With HSE06 with charge correction, with the valence edge from PBE+U shifted to HSE06, we obtain for Ba in 8 nm of Ga18In18N36 a trap level above the valence band edge of 1.120 eV. With our DFT code (PBEsol), we obtain for GaN: GaN with 1 Mg, 2 O and 1 H added, and 1 N removed, in charge state −2, structure f4dca0 an energy referenced to the starting point of -2.32 eV. With VASP (PBEsol with hybrid band edges), we obtain for WS2 with 10^20.55 tantalum dopant atoms per cubic centimetre, synthesized at 1100 °C with the anion share set to 0.7 a log₁₀ of the hole density in cm⁻³ of 20.55, an acceptor level EA of 0.203 eV and a supersaturation in energy terms of -0.0140 eV. Calculations on NiTa3S6 (P6322) with DFT (r2SCAN) yield a volume of 17 Å³ per atom. Calculations on DyFeSi (P4/nmm) with DFT (PBEsol) (remark: 4f moments left out) yield a magnetization M of 0.0 Bohr magnetons per atom. Experiment gives DyFeSi (P4/nmm) a saturation moment per atom of 1.73 μB (PbFCl type). Calculations on TlSbF6 (R-3) with r2SCAN+rVV10 yield an electron effective mass of 1.05 m_0. With RPBE, we obtain for the (0001) Mg2Pt3Ge surface (R-3m) a hydrogen adsorption energy calculated with the RPBE functional of -0.04 eV, a ΔE_ads(CH3) at the RPBE level of 0.93 eV and a RPBE-calculated ΔE_ads(H) − ΔE_ads(CH3) of -0.98 eV. With r2SCAN+rVV10, we obtain for Tl(BF4)F2 (Pnma) a ρ_calc of 5.43 g cm⁻³, a formation energy with respect to competing phases of 9 meV/atom and a cohesive energy per atom of 4.28 eV/atom.